First-principles data

We ran r2SCAN+rVV10 on a single Ir adatom at a B step (with a triangular microfacet), with Sb in every second site of its edge, of Ir(111) (remark: the adatom is metastable, as it's lower once it enters or rearranges the surface; the added element's arrangement is assumed) and found that its ΔE(terrace → step foot) is -0.955 eV.
When an isolated Rh adatom at an Mg-alloyed A-type step edge on Rh(111) (Mg in alternate edge sites) is calculated with r2SCAN+rVV10 (remark: the adatom is metastable, as it's lower once it enters or rearranges the surface; the slab's magnetism may be an artefact; the added element's arrangement is assumed), the ΔE(terrace → step foot) is -1.076 eV.
When the Au monomer at an A step (square microfacet) on Al(111) is calculated with RPBE, the ΔE(terrace → step foot) is -0.564 eV.
When one adsorbed platinum atom at a step with a triangular microfacet (B type) on the (111) surface of copper is calculated with GGA-PBEsol (remark: the adatom is metastable, as it's lower once it enters or rearranges the surface), the ΔE(terrace → step foot) is -1.104 eV.
When a single Cu adatom at an A step (with a square microfacet) of Pt(111) is calculated with GGA-PBEsol, the ΔE(terrace → step foot) is -0.850 eV.
We ran r2SCAN+rVV10 on a single Ru adatom at a B step (with a triangular microfacet), with Mg in every third site of its edge, of Ru(0001) (remark: the adatom is metastable, as it's lower once it enters or rearranges the surface; the program warned about an electronic state; functionals disagree on its spin; the slab's magnetism may be an artefact; the added element's arrangement is assumed) and found that its ΔE(terrace → step foot) is -0.671 eV.
We ran RPBE on the Mo monomer at an A step (square microfacet) on Co(0001) (remark: functionals disagree on its spin) and found that its ΔE(terrace → step foot) is -0.849 eV.